Calculated properties

| Crystal | Case | Functional | Remark | ¹⁷O C_Q [MHz] | η$_{Q}$ |
|---|---|---|---|---|---|
| reduced-density amorphous InGaZnO$_{4}$ (ρ = 5.53 g cm⁻³) | O atom (bonded to 1 In, 1 Ga and 1 Zn; 3.14 Å from the defect) at interstitial H (charge +1; as a hydroxyl; nearest metals Zn at 2.4 Å, Ga at 2.5 Å, Ga at 2.5 Å, In at 2.6 Å and In at 3.0 Å) | DFT-r2SCAN | such values missed their lab check; a learned potential made the glass | 5.80 | 0.31 |